Calculated properties

formula, space group, functional, net magnetization [Bohr magnetons per atom]
orthorhombic AgC4N3 (silver tricyanomethanide), #46, r²SCAN, 0.00
orthorhombic Au2HgTl2Bi, #42, r²SCAN, 0.00
tetragonal LiTeF5, #79, r²SCAN, 0.00
tetragonal Bi5F, #119, r2SCAN+rVV10, 0.00
orthorhombic Ni3Zn5, #65, r²SCAN, 0.00
orthorhombic ZrGe2TeF6, #38, r2SCAN+D4, 0.00
BiThO3(IO3), Pc, r2SCAN+D4, 0.00
rhombohedral Li4ThGe2, #166, r²SCAN, 0.00